{"compound": "AlAs", "system": "H interstitial defect (Hᵢ), μi = μi(pure element) for every species", "method": "rev-vdW-DF2 with HSE06 band edges", "remark": "not checked against measurements", "ΔHf (EF = E_VBM + Eg/2) [eV]": 1.25, "defect charge state q (EF at midgap) [e]": -1}
{"compound": "zinc-blende AlP", "system": "Na interstitial defect (Naᵢ), μi = μi(pure element) for every species", "method": "rev-vdW-DF2 with HSE06 band edges", "remark": "a lower state may be missing; not checked against measurements", "ΔHf (EF = E_VBM + Eg/2) [eV]": 1.14, "defect charge state q (EF at midgap) [e]": 1}
{"compound": "B20 RuSi", "system": "Sb incorporated on the Si sublattice (SbSi), μi = μi(pure element) for every species", "method": "HSE06", "remark": "an unsure finite-size correction; not checked against measurements", "ΔHf (EF = E_VBM + Eg/2) [eV]": 2.31, "defect charge state q (EF at midgap) [e]": 1, "defect formation energy at the valence band maximum (q = +1) [eV]": 1.93, "defect formation energy at the valence band maximum (q = 0) [eV]": 2.35}
{"compound": "HfZrO₄", "space_group": "Cmmm", "system": "Zn incorporated on the Zr sublattice (ZnZr), μi = μi(pure element) for every species", "method": "HSE06", "remark": "a hybrid suits this metal reservoir poorly; not checked against measurements", "ΔHf (EF = E_VBM + Eg/2) [eV]": 7.15, "defect charge state q (EF at midgap) [e]": -2, "defect formation energy at the valence band maximum (q = +3) [eV]": 7.84, "defect formation energy at the valence band maximum (q = +2) [eV]": 8.63, "defect formation energy at the valence band maximum (q = -2) [eV]": 12.47}
{"compound": "cubic BAs", "system": "Sn incorporated on the B sublattice (SnB), μi = μi(pure element) for every species", "method": "HSE06", "remark": "not checked against measurements", "ΔHf (EF = E_VBM + Eg/2) [eV]": 3.65, "defect charge state q (EF at midgap) [e]": 1, "defect formation energy at the valence band maximum (q = +1) [eV]": 2.74}
{"compound": "α-Al₂O₃", "space_group": "R3̄c", "system": "Fe interstitial defect (Feᵢ), μi = μi(pure element) for every species", "method": "HSE06", "remark": "a lower state may be missing; a hybrid suits this metal reservoir poorly; not checked against measurements", "ΔHf (EF = E_VBM + Eg/2) [eV]": 5.09, "defect charge state q (EF at midgap) [e]": 2, "defect formation energy at the valence band maximum (q = +4) [eV]": -5.11, "defect formation energy at the valence band maximum (q = +3) [eV]": -4.95, "defect formation energy at the valence band maximum (q = +2) [eV]": -3.02, "defect formation energy at the valence band maximum (q = +1) [eV]": 1.60}
{"compound": "rutile MgF2", "space_group": "P42/mnm", "system": "Al on Mg's site, with the pure elements as reservoirs", "method": "r2SCAN with HSE06 band edges", "remark": "not checked against measurements", "ΔHf (EF = E_VBM + Eg/2) [eV]": -0.37, "defect charge state q (EF at midgap) [e]": 1}
{"compound": "bixbyite In2O3", "space_group": "Ia-3", "system": "Cl on O's site, with the pure elements as reservoirs", "method": "r2SCAN with HSE06 band edges", "remark": "not converged with the cell's size; not checked against measurements", "ΔHf (EF = E_VBM + Eg/2) [eV]": 1.31, "defect charge state q (EF at midgap) [e]": 1}
{"compound": "3R-MoS2", "space_group": "R3m", "system": "Mg on Mo's site, with the pure elements as reservoirs", "method": "rev-vdW-DF2 with HSE06 band edges", "remark": "a lower state may be missing; not checked against measurements", "ΔHf (EF = E_VBM + Eg/2) [eV]": 3.09, "defect charge state q (EF at midgap) [e]": -1}
{"compound": "rutile GeO₂", "system": "Si incorporated on the Ge sublattice (SiGe), μi = μi(pure element) for every species", "method": "rev-vdW-DF2 with HSE06 band edges", "remark": "not checked against measurements", "ΔHf (EF = E_VBM + Eg/2) [eV]": -3.19, "defect charge state q (EF at midgap) [e]": 0.00}
{"compound": "Si", "system": "substitutional K impurity (KSi), μi = μi(pure element) for every species", "method": "r2SCAN with HSE06 band edges", "remark": "not converged with the cell's size; not checked against measurements", "ΔHf (EF = E_VBM + Eg/2) [eV]": 4.72, "defect charge state q (EF at midgap) [e]": 0.00}
{"compound": "cubic SrTiO3", "space_group": "Pm-3m", "system": "Cu on Sr's site, with the pure elements as reservoirs", "method": "rev-vdW-DF2 with HSE06 band edges", "remark": "not checked against measurements", "ΔHf (EF = E_VBM + Eg/2) [eV]": 7.00, "defect charge state q (EF at midgap) [e]": 0.00}
{"compound": "GeSi₃", "space_group": "P4̄m2", "system": "Ag interstitial defect (Agᵢ), ordered alloy, chemical potentials referenced to the elemental phases", "method": "rev-vdW-DF2 with HSE06 band edges", "remark": "a lower state may be missing; not checked against measurements", "ΔHf (EF = E_VBM + Eg/2) [eV]": 2.25, "defect charge state q (EF at midgap) [e]": 1}
{"compound": "hexagonal MoTe₂", "system": "Y incorporated on the Mo sublattice (YMo), μi = μi(pure element) for every species", "method": "rev-vdW-DF2 with HSE06 band edges", "remark": "not checked against measurements", "ΔHf (EF = E_VBM + Eg/2) [eV]": -0.74, "defect charge state q (EF at midgap) [e]": -1}
{"compound": "zinc-blende GeSi", "space_group": "F4̄3m", "system": "Ca incorporated on the Ge sublattice (CaGe), μi = μi(pure element) for every species", "method": "HSE06", "remark": "not converged with the cell's size; not checked against measurements", "ΔHf (EF = E_VBM + Eg/2) [eV]": 3.08, "defect charge state q (EF at midgap) [e]": -1, "defect formation energy at the valence band maximum (q = 0) [eV]": 3.28, "defect formation energy at the valence band maximum (q = -1) [eV]": 3.63}
{"compound": "alpha-GeTe", "space_group": "R3m", "system": "Zr incorporated on the Ge sublattice (ZrGe), μi = μi(pure element) for every species", "method": "HSE06", "remark": "a hybrid suits this metal reservoir poorly; not checked against measurements", "ΔHf (EF = E_VBM + Eg/2) [eV]": -1.00, "defect charge state q (EF at midgap) [e]": 2, "defect formation energy at the valence band maximum (q = +2) [eV]": -1.73, "defect formation energy at the valence band maximum (q = 0) [eV]": -0.81}
{"compound": "GaAl7N8", "space_group": "Cm", "system": "Ni on Ga's site, an ordered alloy, with the pure elements as reservoirs", "method": "HSE06", "remark": "a hybrid suits this metal reservoir poorly; not checked against measurements", "ΔHf (EF = E_VBM + Eg/2) [eV]": 2.21, "defect charge state q (EF at midgap) [e]": -1, "defect formation energy at the valence band maximum (q = +1) [eV]": 2.52, "defect formation energy at the valence band maximum (q = 0) [eV]": 2.66, "defect formation energy at the valence band maximum (q = -1) [eV]": 4.82, "defect formation energy at the valence band maximum (q = -2) [eV]": 9.63}
{"compound": "MgAl₂O₄ spinel", "space_group": "Fd3̄m", "system": "Ga incorporated on the Mg sublattice (GaMg), μi = μi(pure element) for every species", "method": "HSE06", "remark": "a lower state may be missing; not checked against measurements", "ΔHf (EF = E_VBM + Eg/2) [eV]": 1.89, "defect charge state q (EF at midgap) [e]": 1, "defect formation energy at the valence band maximum (q = +1) [eV]": -1.71, "defect formation energy at the valence band maximum (q = 0) [eV]": 4.80, "defect formation energy at the valence band maximum (q = -1) [eV]": 11.33}
{"compound": "tungstenite (WS₂)", "space_group": "P6₃/mmc", "system": "vanadium incorporated on the W sublattice, μi = μi(pure element) for every species", "method": "rev-vdW-DF2 with HSE06 band edges", "remark": "not checked against measurements", "ΔHf (EF = E_VBM + Eg/2) [eV]": -0.79, "defect charge state q (EF at midgap) [e]": -1}
{"compound": "GaP", "system": "C incorporated on the P sublattice (CP), μi = μi(pure element) for every species", "method": "HSE06", "remark": "not checked against measurements", "ΔHf (EF = E_VBM + Eg/2) [eV]": 2.32, "defect charge state q (EF at midgap) [e]": -1, "defect formation energy at the valence band maximum (q = -1) [eV]": 3.45}
{"compound": "α-AlF3", "space_group": "R-3c", "system": "Sb on Al's site, with the pure elements as reservoirs", "method": "rev-vdW-DF2 with HSE06 band edges", "remark": "not checked against measurements", "ΔHf (EF = E_VBM + Eg/2) [eV]": 6.98, "defect charge state q (EF at midgap) [e]": 0.00}
{"compound": "3C-SiC", "system": "Ru incorporated on the Si sublattice (RuSi), μi = μi(pure element) for every species", "method": "r2SCAN with HSE06 band edges", "remark": "not checked against measurements", "ΔHf (EF = E_VBM + Eg/2) [eV]": 3.99, "defect charge state q (EF at midgap) [e]": 0.00}
{"compound": "GaAs", "system": "Zn incorporated on the Ga sublattice (ZnGa), μi = μi(pure element) for every species", "method": "r2SCAN with HSE06 band edges", "remark": "not checked against measurements", "ΔHf (EF = E_VBM + Eg/2) [eV]": 0.32, "defect charge state q (EF at midgap) [e]": -1}
{"compound": "YAG (Y3Al5O12)", "space_group": "Ia-3d", "system": "W on Y's site, with the pure elements as reservoirs", "method": "HSE06", "remark": "a hybrid suits this metal reservoir poorly; not checked against measurements", "ΔHf (EF = E_VBM + Eg/2) [eV]": 6.90, "defect charge state q (EF at midgap) [e]": 1, "defect formation energy at the valence band maximum (q = +3) [eV]": -0.70, "defect formation energy at the valence band maximum (q = +2) [eV]": 0.77, "defect formation energy at the valence band maximum (q = +1) [eV]": 3.75, "defect formation energy at the valence band maximum (q = 0) [eV]": 8.44}